Simulation summary

| compound | method | remark | result |
|---|---|---|---|
| ZnTiO3 (0001) on Bi2GeTe4 (0001) | r2SCAN+rVV10 | - | work of separation 0.44 J/m^2; shortest interatomic distance across the interface 2.92 angstrom; interfacial dipole shift 0.65 eV |
| LaB6 (111) on SiO2 (101) (I-42d) | r2SCAN+rVV10 | this method failed a lab check: work of separation | work of separation 0.59 J/m^2 |